First-principles data

Q: What does HSE06 + spin-orbit coupling give for hole-type charge carriers in orthorhombic BaIn2 in Imma?
A: The maximum PF/τ at room temperature is 1.1 ×10¹⁰ W/(m K² s), the maximum PF/τ at 600 K is 2.6 ×10¹⁰ W/(m K² s) and the maximum PF/τ at 900 K is 3.9 ×10¹⁰ W/(m K² s).

Q: What does r²SCAN + spin-orbit coupling give for hole-type charge carriers in triclinic Zn6VO4(PO4)3 in P1 (remark: The holes are so heavy that they may hop rather than move in bands, which the calculation assumes)?
A: The maximum PF/τ at room temperature is 7.0 ×10¹⁰ W/(m K² s), the maximum PF/τ at 600 K is 8.4 ×10¹⁰ W/(m K² s) and the maximum PF/τ at 900 K is 8.2 ×10¹⁰ W/(m K² s).

Q: What does r²SCAN + spin-orbit coupling give for hole-type charge carriers in triclinic Sn5O2(PO4)2 in P-1?
A: The maximum PF/τ at room temperature is 6.4 ×10¹⁰ W/(m K² s), the maximum PF/τ at 600 K is 12 ×10¹⁰ W/(m K² s) and the maximum PF/τ at 900 K is 18 ×10¹⁰ W/(m K² s).

Task: estimate the r²SCAN + spin-orbit coupling result for electron carriers in cubic RbCaH3 in Pm-3m.
Answer: maximum PF/τ at room temperature 9.1 ×10¹⁰ W/(m K² s), maximum PF/τ at 600 K 25 ×10¹⁰ W/(m K² s) and maximum PF/τ at 900 K 45 ×10¹⁰ W/(m K² s)

Q: What does r²SCAN + spin-orbit coupling give for electron carriers in orthorhombic ZnBeTe2 in Pmn21?
A: The maximum PF/τ at room temperature is 22 ×10¹⁰ W/(m K² s), the maximum PF/τ at 600 K is 61 ×10¹⁰ W/(m K² s) and the maximum PF/τ at 900 K is 110 ×10¹⁰ W/(m K² s).

Q: What does HSE06 + spin-orbit coupling give for hole-type charge carriers in monoclinic BiTe2 in C2/m?
A: The maximum PF/τ at room temperature with a Seebeck coefficient of at least 100 μV/K in magnitude is 5.9 ×10¹⁰ W/(m K² s).

Task: estimate the HSE06 + spin-orbit coupling result for electron carriers in tetragonal Sr2Ca2As2O in I4/mmm.
Answer: maximum PF/τ at room temperature 2.8 ×10¹⁰ W/(m K² s), maximum PF/τ at 600 K 7.3 ×10¹⁰ W/(m K² s) and maximum PF/τ at 900 K 13 ×10¹⁰ W/(m K² s)

Task: estimate the HSE06 + spin-orbit coupling result for hole-type charge carriers in monoclinic ordered Sn0.5Ge0.5Te in Pm.
Answer: maximum PF/τ at room temperature with a Seebeck coefficient of at least 100 μV/K in magnitude 12 ×10¹⁰ W/(m K² s)

Task: estimate the r²SCAN + spin-orbit coupling result for electron carriers in trigonal Ag6Mo2O7ClF3 in P3m1.
Answer: maximum PF/τ at room temperature 3.7 ×10¹⁰ W/(m K² s), maximum PF/τ at 600 K 8.8 ×10¹⁰ W/(m K² s) and maximum PF/τ at 900 K 12 ×10¹⁰ W/(m K² s)

Q: What does HSE06 + spin-orbit coupling give for electrons in Ca4PNSe in Cmcm?
A: The maximum PF/τ at 900 K with a Seebeck coefficient of at least 100 μV/K in magnitude is 14 ×10¹⁰ W/(m K² s).

Q: What does r²SCAN + spin-orbit coupling give for electron carriers in NZP-type CdZr4(PO4)6 (remark: The electrons are so heavy that they may hop rather than move in bands, which the calculation assumes)?
A: The maximum PF/τ at room temperature is 0.61 ×10¹⁰ W/(m K² s), the maximum PF/τ at 600 K is 0.34 ×10¹⁰ W/(m K² s) and the maximum PF/τ at 900 K is 0.46 ×10¹⁰ W/(m K² s).

Q: What does HSE06 + spin-orbit coupling give for electron carriers in orthorhombic Ga(NH3)F3 in Aem2?
A: The maximum PF/τ at room temperature is 3.0 ×10¹⁰ W/(m K² s), the maximum PF/τ at 600 K is 8.5 ×10¹⁰ W/(m K² s) and the maximum PF/τ at 900 K is 15 ×10¹⁰ W/(m K² s).